Calculations on polar orthorhombic (Pca21) HfO<sub>2</sub> with Sc on 12.5% of the cation sites and compensating vacancies on 3.12% of the O sites (ε = -2% (biaxial), (111) film, Hf<sub>28</sub>Sc<sub>4</sub>O<sub>62</sub> SQS supercell, uniform P reversal along the tetragonal-mediated path) with DFT-LDA (remark: the same calculation in r2SCAN+rVV10 missed its lab check; includes an atom's hop to another site; the tetragonal structure is distorted; real films switch at far lower fields) yield a homogeneous-switching coercive field from the path's steepest slope, forward of 23.4 MV/cm and a backward intrinsic coercive field (maximum-slope estimate from the switching path) of 22.4 MV/cm.